Crystal & System & Theory & Remark & Result \\
\hline
interstitial B at the Σ3 (112)[1-10] symmetric tilt grain boundary in CsCl-type RuAl & most stable site, one solute atom per 0.87 nm² & r²SCAN & the host has moments that may be an artifact & distance from the B solute to the nearest Ru atom 1.97 Å; distance from the B solute to the nearest Al atom 2.07 Å; net Bader charge of the B solute -0.86 e; V_Vor(B solute) 8.5 Å^3 \\
Al3Sc(111)/Ru(0001) coincidence interface containing interstitial boron & most stable site, one solute atom per 0.87 nm², matched at 3:13 surface cells, rotated by 16.1°, Ru strained by 2.7% and 2.7% & r²SCAN & an idealized interface, with no sites tried inside the Ru & distance from the B solute to the nearest Ru atom 2.01 Å; distance from the B solute to the nearest Al atom 2.13 Å; distance from the B solute to the nearest Sc atom 2.34 Å; net Bader charge of the B solute -1.10 e; V_Vor(B solute) 9.9 Å^3 \\